{"compound": "amorphous InGaZnO4 of low density (5.53 g/cm³)", "system": "O atom (bonded to 1 In, 1 Ga and 1 Zn; 3.66 Å from the defect) at an O vacancy (charge 0; the missing O was bonded to 1 Ga and 2 Zn; nearest metals Ga at 1.4 Å, Zn at 1.8 Å, Ga at 2.9 Å, Zn at 3.1 Å and Ga at 3.8 Å)", "method": "DFT-r2SCAN", "remark": "such values missed their lab check; a learned potential made the glass", "C_Q(¹⁷O) [MHz]": 4.01, "electric field gradient asymmetry parameter": 0.08}
{"compound": "the gas-phase dissociative electron attachment e⁻ + GaFI → GaF + I⁻", "method": "r2SCAN-D4//ωB97X-D3(BJ)", "remark": "not checked against measurements", "thermodynamic threshold energy at 0 K [eV]": -2.02}
{"compound": "the gas-phase dissociation tBuSH → CH3C(CH2)(CH3)SH + H", "system": "parent molecule: tert-butanethiol", "method": "B2GP-PLYP-D3(BJ)//ωB97X-D3(BJ)", "remark": "not checked against measurements", "bond dissociation energy (BDE) at 0 K [eV]": 4.18}
{"compound": "substrate-free HfO2 film with a thickness of 5 cation layers, cut parallel to the (111) plane of the polar Pca21 crystal", "system": "polar axis c, with 1 × (O replaced by 2 F) on each face per 45 Å² cell", "method": "r2SCAN+rVV10", "remark": "not checked against measurements", "bond length averaged over cation layer 1 counting inward from the face toward which the polarization points [Å]": 2.105, "bond length averaged over cation layer 2 counting inward from the face toward which the polarization points [Å]": 2.123, "bond length averaged over cation layer 3 counting inward from the face toward which the polarization points [Å]": 2.121, "bond length averaged over cation layer 4 counting inward from the face toward which the polarization points [Å]": 2.118, "bond length averaged over cation layer 5 counting inward from the face toward which the polarization points [Å]": 2.093}
{"compound": "the gas-phase dissociative ionization e⁻ + c-C2H4O → C2H3O⁺ (SMILES [CH]1CO1) + H + 2 e⁻", "system": "parent molecule: ethylene oxide", "method": "CCSD(T)//ωB97X-D3(BJ)", "thermodynamic threshold energy at 0 K [eV]": 11.94}
{"compound": "Ru(0001)-(2×2) with 0.25 ML of O in hcp sites", "system": "N atom (in C6H18HfN3; bonded to 2 C and Hf, and to Ru of the surface) of the adsorbed product of the step Hf(NMe2)4 → Hf(NMe2)3* + NMe2*, coverage 0.99 per nm²", "method": "PBEsol ΔSCF on r2SCAN+rVV10 geometries", "remark": "its lab check passed, but had no case like this; the product may have lower forms", "N 1s binding energy (referenced to the Fermi level, calibrated to one measured line) [eV]": 398.40}
{"compound": "α-cristobalite SiO2(101) slab bearing 4.9 single silanols (≡Si-OH) per square nanometer of surface", "system": "band of the rock of CH3 bonded to C (mixed with the bend of CH bonded to two C and Hf; the higher in wavenumber of 2 such; 3 modes per cell) at the reacting site after the step O-H* + Hf(MeCp)2Me(OMe) → O-Hf(MeCp)2(OMe)* + CH4, 1.6 nm² cell", "method": "r2SCAN+rVV10", "remark": "the product may have lower forms", "contribution of the assigned motion to the band [%]": 50}
{"compound": "appearance of Cl⁺ from gaseous TaCl5(AsH3) under electron impact (co-products: TaCl4(AsH3) + 2 e⁻)", "method": "B2GP-PLYP-D3(BJ)//ωB97X-D3(BJ)", "remark": "not checked against measurements", "thermodynamic threshold energy at 0 K [eV]": 16.67}
{"compound": "clean W(110) surface", "system": "surface W atom (bonded to 10 W, and to Cl of the adsorbate; level with the adsorbate-free surface's top heavy atom; one of 8 alike) beside reacted Si(nPr)Cl3 (split into C3H7Si (on W) and 3 × Cl (on W)), coverage 0.88 per nm²", "method": "RPBE ΔSCF on r2SCAN+rVV10 geometries", "remark": "its lab check passed, but had no case like this; other products may be lower", "W 4f7/2 binding energy (referenced to the Fermi level, calibrated to one measured line) [eV]": 31.23, "W 4f7/2 binding energy shift relative to the substrate peak [eV]": -0.16}
{"compound": "a-InGaO (In:Ga = 3:1)", "system": "O atom (bonded to 3 In and 1 Ga; 3.81 Å from the defect) at an O vacancy (charge +2; the missing O was bonded to 4 In; nearest metals In at 2.0 Å, In at 2.2 Å, In at 2.3 Å, In at 3.0 Å and Ga at 3.2 Å)", "method": "DFT-r2SCAN", "remark": "not checked against measurements; a learned potential made the glass; without the cell's charged background, about 0.2 eV higher per unit of positive charge; with the core hole its sign may differ", "ΔEB(O 1s, initial state) with respect to the pristine-film O average [eV]": 0.43, "initial-state chemical shift of the O 1s XPS binding energy from the same atom's defect-free value [eV]": 0.31}
{"compound": "zinc-blende cadmium sulfide", "system": "Sb at the Cd position (Sb_Cd)", "method": "DFT-HSE06", "remark": "a charge may not be stable", "300 K emission peak width (FWHM) for capture of a CBM electron by the +2 charge state [eV]": 0.42}
{"compound": "layer of adsorbed NH3 on silicon-terminated Mo5Si3 (110)", "system": "1.01 nm² cell", "method": "RPBE//rev-vdW-DF2", "remark": "not checked against measurements", "average chemisorption or physisorption energy per adsorbate at 1.0 per nm², negative if bound [eV]": -0.44, "average chemisorption or physisorption energy per adsorbate at 2.0 per nm², negative if bound [eV]": -0.38, "average chemisorption or physisorption energy per adsorbate at 3.0 per nm², negative if bound [eV]": -0.32, "average chemisorption or physisorption energy per adsorbate at 4.0 per nm², negative if bound [eV]": -0.14, "average chemisorption or physisorption energy per adsorbate at 5.0 per nm², negative if bound [eV]": 0.01}